Simulation summary

Within PBE, BaSmCuS3 (Cmcm) (remark: 4f moments left out) is found to have a net magnetization of 0.00 μ_B/atom.

Within r²SCAN+U, NaNiF4 (P312) is found to have a net magnetization of 0.28 μ_B/atom.

Within r2SCAN, Cs2MgSn3O8 (R-3m) is found to have a net magnetization of 0.00 μ_B/atom.

Within r²SCAN+U, Co₄O₅ (C2/m) is found to have a net magnetization of 0.00 μ_B/atom.

Within r2SCAN, Rb₂PtBr₅ (I4/mmm) is found to have a net magnetization of 0.00 μ_B/atom.

LiYS2 (R-3m) was studied in HSE06, where its net magnetization equals 0.00 μ_B/atom.

Ti2MnCo2Sb3 (P3m1) was studied in r2SCAN (remark: the magnetic order is undecided), where its net magnetization equals 0.50 μ_B/atom.

SrAlO(BO₃) (Pnma) was studied in r2SCAN, where its net magnetization equals 0.00 μ_B/atom.

Within HSEsol, K₂NaSb (P6₃/mmc) is found to have a net magnetization of 0.00 μ_B/atom.

MgPtAl (F4̄3m) was studied in r2SCAN, where its net magnetization equals 0.00 μ_B/atom.

ZrMnNi₂ (Fm3̄m) was studied in r2SCAN, where its net magnetization equals 1.27 μ_B/atom.

LiSi₂BO₆ (P1) was studied in r2SCAN, where its net magnetization equals 0.00 μ_B/atom.

SrYAu₂Si₂ (P6̄m2) was studied in r2SCAN, where its net magnetization equals 0.00 μ_B/atom.

Within r²SCAN+rVV10, NaEuCl3 (Cmcm) (remark: the magnetic order is undecided) is found to have a net magnetization of 1.40 μ_B/atom.

ZnMn₂Se₃ (Imm2) was studied in r2SCAN, where its net magnetization equals 0.00 μ_B/atom.

Within r²SCAN+rVV10, Hg₃O₂(SO₄) (Cm) is found to have a net magnetization of 0.00 μ_B/atom.